Simulation summary

Crystal, Space group, Theory, Remark, Formation enthalpy [eV atom⁻¹]
In2ZrBr6, P-3m1, rVV10, -, -1.38
MnHfF6, #148, r2SCAN, -, -3.63
CaZn3Te4, #6, r2SCAN, -, -0.76
NaBaAs, #194, HSE06, -, -0.88
TiRh2, Cmmm, GAM, -, -0.62
CaCoCu2, #160, r2SCAN, -, 0.11
PbCd5Se6, R3, SevenNet-0 (machine-learned potential), -, -0.59
RbAgTe, P63/mmc, SCAN, -, -0.74
Zr3Sb, #221, rev-vdW-DF2, -, -0.43
KLaZr2O6, #123, SCAN, doubtful: it includes the strain energy of another functional's geometry, -3.58
Cu2B2STe3, C2, r2SCAN+D3(BJ), doubtful: it includes the strain energy of another functional's geometry, 0.00
Ba2Sb, #225, r2SCAN+D3(BJ), -, -1.07